Computed values

r2SCAN+rVV10 gives Rb2KPuCl6 in P21/c an energy above hull (E<sub>hull</sub>) of 31 meV/atom, a cohesive energy of the solid of 3.82 eV/atom, a density ρ of 3.38 g/cm^3 and a DFT+SOC formation energy of -2.390 eV/atom. DFT-r2SCAN gives La<sub>2</sub>TiNbN<sub>5</sub> in Cmc2<sub>1</sub> a La 5d orbital occupancy per atom of 1.4, a mean energy of the filled lanthanum 5d states measured from the valence band edge of -2.51 eV, a La 4f orbital occupancy per atom of 0.2, a mean energy of the filled lanthanum 4f states measured from the valence band edge of -1.56 eV, a Ti 3d orbital occupancy per atom of 2.3 and a mean energy of the filled titanium 3d states measured from the valence band edge of -2.52 eV.